According to DFT (r2SCAN), a nearest-neighbor H_i–Ge_Ga pair in hexagonal gallium nitride (charge 0, Cs symmetry, atom: the defect's H, with 1 Ge and 2 Ga as neighbours) has an on-site IFC along the stiffest principal axis (rest of the lattice fixed) of 10.7 eV/Å², a self-force constant along the middle principal axis with the rest of the lattice frozen of 6.85 eV/Å², an on-site force constant along the softest direction (all other atoms fixed) of 5.71 eV/Å² and a decrease in harmonic zero-point energy on replacing hydrogen with deuterium of 77 meV.

According to DFT (r2SCAN), C on O's site next to interstitial H in alpha-quartz SiO2 (space group P3221) (charge +1, C1 symmetry, atom: the defect's H, with 1 C as neighbours) has an on-site IFC along the stiffest principal axis (rest of the lattice fixed) of 33.4 eV/Å², a self-force constant along the middle principal axis with the rest of the lattice frozen of 3.51 eV/Å², an on-site force constant along the softest direction (all other atoms fixed) of 1.42 eV/Å² and a decrease in harmonic zero-point energy on replacing hydrogen with deuterium of 80 meV.

According to DFT (r2SCAN), a nearest-neighbor H_i–C_Si pair in diamond cubic silicon (charge 0, C3v symmetry, atom: the defect's H, with 1 C as neighbours) has an on-site IFC along the stiffest principal axis (rest of the lattice fixed) of 22.2 eV/Å², a self-force constant along the middle principal axis with the rest of the lattice frozen of 3.08 eV/Å², an on-site force constant along the softest direction (all other atoms fixed) of 3.07 eV/Å² and a decrease in harmonic zero-point energy on replacing hydrogen with deuterium of 75 meV.

According to DFT (r2SCAN), a nearest-neighbor O_i–H_i pair in 4H-silicon carbide (4H polytype, charge +1, Cs symmetry, atom: the defect's H, with 1 C as neighbours) has an on-site IFC along the stiffest principal axis (rest of the lattice fixed) of 32.0 eV/Å², a self-force constant along the middle principal axis with the rest of the lattice frozen of 8.18 eV/Å², an on-site force constant along the softest direction (all other atoms fixed) of 3.98 eV/Å² and a decrease in harmonic zero-point energy on replacing hydrogen with deuterium of 97 meV.